Crystal, Symmetry, System, Functional, Result
beryllium cadmium sulfide (Be4CdS5), I-4m2, -, PET-OMAD-S (machine-learned potential), lowest optical phonon at the zone centre (negative if imaginary) 66.04 cm⁻¹; mean lattice thermal conductivity at 300 K 21.38 W/(m K); lattice thermal conductivity across the c axis at 300 K 27.78 W/(m K); mean lattice thermal conductivity at 300 K with a single isotope of each element 22.09 W/(m K)
AgCuZnGeS4, I-4, -, r2SCAN meta-GGA, lowest optical phonon at the zone centre (negative if imaginary) 57.82 cm⁻¹
AlInPAs, Pmm2, fixed InGaPAs cell, r2SCAN meta-GGA, lowest optical phonon at the zone centre (negative if imaginary) 49.89 cm⁻¹
strontium nickel chloride (SrNiCl6), R-3m, -, DFT (PBEsol), lowest optical phonon at the zone centre (negative if imaginary) -51.05 cm⁻¹
Nb-Cr compound Nb6Cr, C2/m, -, r2SCAN meta-GGA, lowest optical phonon at the zone centre (negative if imaginary) 92.16 cm⁻¹
HfOSe, P4/nmm, -, DFT (PBEsol), lowest optical phonon at the zone centre (negative if imaginary) 117.5 cm⁻¹; mean lattice thermal conductivity at 300 K 10.97 W/(m K); lattice thermal conductivity across the c axis at 300 K 12.87 W/(m K); lattice thermal conductivity along the c axis at 300 K 7.168 W/(m K); mean lattice thermal conductivity at 300 K with a single isotope of each element 11.39 W/(m K)
lithium silver chloride (LiAgCl2), I-42d, -, r2SCAN+D3(BJ), lowest optical phonon at the zone centre (negative if imaginary) 18.19 cm⁻¹; mean electronic relative permittivity 2.982; long-wavelength refractive index (mean over directions) 1.727; birefringence (extraordinary less ordinary index) -0.020
MgCdSSe, P3m1, at 2 GPa, DFT (PBEsol), lowest optical phonon at the zone centre (negative if imaginary) 24.79 cm⁻¹; mean electronic relative permittivity 5.477; long-wavelength refractive index (mean over directions) 2.340
Rh-Zn-Al compound Rh2ZnAl, P4/mmm, -, vdW-DF2, lowest optical phonon at the zone centre (negative if imaginary) 125.2 cm⁻¹
sodium barium antimonide (Na4BaSb2), R-3m, fixed Na4BaAs2 cell, PET-MAD-S 1.6 (machine-learned potential), lowest optical phonon at the zone centre (negative if imaginary) 37.55 cm⁻¹
Pt-In compound Pt5In, P-62m, (0001) plane strained biaxially by -1.6%, r2SCAN meta-GGA, lowest optical phonon at the zone centre (negative if imaginary) 45.95 cm⁻¹
Hf2Si3C5, Imm2, -, PET-OMat-S (machine-learned potential), lowest optical phonon at the zone centre (negative if imaginary) 99.85 cm⁻¹